r2SCAN+D3(BJ) predicts that ZrSnSe4 [P-3m1] (+2% biaxial strain in the (0001) plane) has an energy relative to the unstrained cell of 8.283 meV/atom and a mean in-plane stress, positive in tension of 2.526 GPa. LAK predicts that NbWTe4 [No. 187] (remark: doubtful: it includes the strain energy of another functional's geometry) has an energy of formation of -0.19 eV/atom. revPBE predicts that zinc-blende WC has a density of states at the Fermi level of 0.498 states/eV per atom and a mean Fermi velocity of 4.604 10⁵ m/s. DFT-PBEsol predicts that PtMn2 [No. 71] (remark: not the ground state) has a density of states within about 0.2 eV of the Fermi level of 1.034 states/eV per atom, a mean Fermi velocity of 2.838 10⁵ m/s, a spin polarisation near the Fermi level of -35.74 % and a largest spin moment on one atom of 3.532 μB. HSE06@PBE predicts that Mo2SeTe3 [No. 156] has a calculated band gap of 1.03 eV. DFT-PBEsol gives W3Ge2Si4 [No. 42] (uniaxial strain ε = +1.2% along [010]) a longest distance from W to its first shell of neighbours of 2.700 Å and a mean transverse strain of -0.159 %. DFT (LDA) predicts that La3Si2 [No. 127] (under biaxial strain of -1.6% in the (001) plane) has a volume of 25.7 Å³/atom. DFT-r2SCAN gives La2FeAlO6 [No. 225] (P = 5 GPa) a lattice constant a of 7.646 Å, a density of 6.786 g/cm³, a mean distance to the nearest neighbour of 2.040 Å, a shortest distance from O to its first shell of neighbours of 1.861 Å, a longest distance from O to its first shell of neighbours of 1.962 Å and a change in volume of -2.344 %. DFT-r2SCAN predicts that LaAlTa2O8 [No. 5] (under biaxial strain of +2% in the (100) plane) (remark: doubtful) has a hole mass (harmonic mean over directions) of 2.984 m_e. DFT-PBE gives RuCoNiSi6 [No. 156] a volume of 13.8 Å³/atom. DFT-PBEsol predicts that a 2D slab of MoSSe (ε_biax = -2% in plane) has an energy relative to the unstrained cell of 12.66 meV/atom and a mean in-plane stress, positive in tension of -3.396 N/m. DFT-PBEsol gives Co2GeSi [P21/m] a volume of 12.1 Å³/atom.